First-principles data

r2SCAN run on LiNi2Al (P4/mmm) finished: crystallographic density Dx = 5.616 g/cm3, average nearest-neighbor distance ⟨dNN⟩ = 2.440 angstrom, lattice parameter a = 2.835 angstrom, mean distance d_avg of the 14 nearest atoms from the Li site = 2.601 angstrom
HSE06 run on NiCo2TiO6 (R3) finished: total magnetic moment per atom = 0.20 Bohr magnetons per atom
LDA run on As2O2Te (I4/mmm) finished: electronic DOS in a window of about ±0.2 eV centered on the Fermi energy = 0.134 states/eV per atom
MACE-MPA-0 (machine-learned potential) run on MnIrCoGe (F-43m) finished: longitudinal sound velocity vl (polycrystalline) = 4.883 km s⁻¹, S-wave velocity of the polycrystalline material = 1.995 km s⁻¹, elastic Debye temperature θD = 284.5 K
v2-sregTM run on D03 Fe3Ga (Fm-3m) finished: electronic DOS in a window of about ±0.2 eV centered on the Fermi energy = 0.932 states/eV per atom, ⟨vF⟩ = 2.660 10⁵ m/s, near-EF spin polarization = -46.28 %, highest spin moment of any atom = 2.330 μB [observed: ordered moment = 2.18 μB (for Fe, 298 K, site D)]
PBEsol run on CrFe5Al2 (I4/mmm), [001] axis strained uniaxially by +2.4% finished: total magnetic moment per atom = 0.50 Bohr magnetons per atom
WC run on LiICl2 (P63/mmc), at 2 GPa finished: strong optical absorption onset E_onset at 10 μm⁻¹ = 3.273 eV, R(589 nm) = 17.15 %, index of refraction n for 589 nm light = 2.411, imaginary refractive index (589 nm) = 0.070, index of refraction n for 193 nm light = 1.638, imaginary refractive index (193 nm) = 0.256
MEAM (force field) run on Co3Ni4 (I4/mmm), +0.8% uniaxial strain along [001] finished: V/N = 11.0 Å³/atom